DFT results

Within HISS, N-on-O substitution near the SiO₂/polar Al₀.₂₅Ga₀.₇₅N interfaces (a-SiO₂/Al₀.₂₅Ga₀.₇₅N(000-1) N-face, interface 2, 1.2 Å into the a-SiO₂, site bonded to 2 Si) (remark: one site in one model; one charge is only metastable; includes a wider rearrangement of the stack; not converged with the cell's size; the same calculation in HSE06 missed its lab check) is found to have an Et − Ev (+3/+2), Al₀.₂₅Ga₀.₇₅N of -0.40 eV.